First-principles data

Formula, System, Functional, Remark, Result
single V atom on free-standing ML 1H-WS2 with one empty S column, "where it lands, in a periodic sheet of 79 atoms", r2SCAN+rVV10, -, highest filled level relative to the vacuum (on the atom's side) -5.28 eV; lowest empty level relative to the vacuum (on the atom's side) -4.13 eV
hydroxylated m-HfO2(-111) slab with 2.3 singly coordinated and 2.3 bridge-bonded OH groups per nm² of surface, "surface O atom (bonded to 3 Hf, and to W of the adsorbate; 1.1 Å below the adsorbate-free surface's top heavy atom) beside intact adsorbed WF6, coverage 0.76 per nm²", r2SCAN on r2SCAN+rVV10 geometries, -, "Bader charge of O (ground state) -1.24 e; Bader charge of O (with the core hole, counting its charge) -0.78 e"
reaction Ru(chd)(CO)3* → Ru(cyclo[CH2CHCHCHCHCH])(CO)3* + H* on Ru(0001) precovered with 7.5 O per nm², "1.59 nm² cell, chd: 1,3-cyclohexadiene", harmonic transition-state theory on optB88-vdW//rev-vdW-DF2, "the same calculation in rev-vdW-DF2 missed its lab check on clean surfaces' barriers; may be too fast, as any rise to the separated fragments isn't counted", "log10 of the forward rate constant in s⁻¹ (200 °C) 3.3; log10 of the forward rate constant in s⁻¹ (300 °C) 5.3; log10 of the forward rate constant in s⁻¹ (400 °C) 6.7; log10 of the reaction probability per collision from the gas (300 °C, if the layer doesn't block it) 0.0"
a-Si:H supercell of composition H12Si108 (hydrogen atomic fraction 10%), "reaction Si-Si + H2O → Si-OH + H-Si of one molecule with one Si-Si bond, at one 2.35 Å bond picked as typical, with the attacked Si bonded to 4 Si, and the leaving Si to 4 Si at angles of 98°, 100° and 102° to the bond, in the product", r2SCAN+rVV10, a learned potential made the glass, distance from the attacked Si to the leaving Si 3.64 Å; distance from the attacked Si to the molecule's O 1.68 Å; distance from the molecule's O to the transferred H 4.06 Å; distance from the leaving Si to the transferred H 1.50 Å
the gas-phase dissociative electron attachment e⁻ + Mo(NtBu)F2 → Mo(NtBu)F⁻ + F, -, r2SCAN-D4//ωB97X-D3(BJ), not checked against measurements, thermochemical threshold energy at 0 K 4.62 eV
amorphous InGaZnO4 of low density (5.53 g/cm³), "Ga atom (neighbours O at 1.84, 1.84, 1.89, 1.98 and 2.15 Å; nearest metal Zn at 3.03 Å; 2.56 Å from the defect) at interstitial H (charge +1; as a hydroxyl; nearest metals Zn at 2.4 Å, Ga at 2.6 Å, Ga at 2.6 Å, In at 3.1 Å and Zn at 3.2 Å)", r2SCAN, such values missed their lab check; a learned potential made the glass, quadrupole coupling C_Q of ⁷¹Ga -21.1 MHz; field-gradient asymmetry η 0.89
gas-phase dissociation MoO2Cl(NEt2) → MoOCl(NEt2) + O, -, B2GP-PLYP-D3(BJ)//ωB97X-D3(BJ), not checked against measurements; a ground state's spin is unsure, bond dissociation energy at 0 K 6.90 eV
Cl on the Al site at the coincidence interface between Al3Sc(111) and O-terminated α-quartz SiO2(0001), "substituting for Al 1.1 Å from the interface plane, one solute atom per 0.87 nm², matched at 3:4 surface cells, rotated by 30°, SiO2 strained by 1.7% and 1.7%", r2SCAN, "not checked against measurements; an idealized interface, with no sites tried inside the SiO2; the partner has distorted; a lower structure may exist; the solute relaxes over 1 Å off that site", segregation energy from a substitutional site in bulk Al3Sc (negative if bound) -2.57 eV